crystal, system, theory, remark, result
Cl-covered Ge(001)-2×1, "neutral P atom on Ge's site, 1.28 nm² cell", rev-vdW-DF2//r2SCAN+rVV10, r2SCAN+rVV10 missed its lab check, "segregation energy from the ninth atomic layer to the sixth atomic layer (negative if favourable) -0.09 eV; segregation energy from the ninth atomic layer to the top atomic layer, with that site's Cl gone to the gas as ½ Cl2 (negative if favourable) 0.75 eV"
Ir on free-standing pristine 1L 1H-MoS₂ under +4% biaxial strain (tensile), "adsorbed state, 81-atom supercell of the sheet", r2SCAN+rVV10, -, highest filled level relative to the vacuum (on the atom's side) -5.62 eV; lowest empty level relative to the vacuum (on the atom's side) -5.29 eV
clean α-Al₂O₃(0001) surface, "C atom (bonded to 3 H and N; one of 4 alike) of intact adsorbed W(NtBu)2(NMe2)2, θ = 0.73 nm⁻²", HSE06 ΔSCF on r2SCAN+rVV10 geometries, "its lab check passed, but had no case like this", "core-level C 1s binding energy (from the vacuum level of the adsorbate-free surface, calibrated to one measured line) 290.88 eV"
bare (1̄11) surface of monoclinic HfO₂, "C atom (in C2H5S; bonded to 2 H, C and S) of reacted EtSH (split into C2H5S (on Hf) and H (on O)), θ = 0.76 nm⁻²", PBEsol ΔSCF on r2SCAN+rVV10 geometries, "its lab check passed, but had no case like this; other products may be lower", "core-level C 1s binding energy (from the vacuum level of the adsorbate-free surface, calibrated to one measured line) 290.11 eV"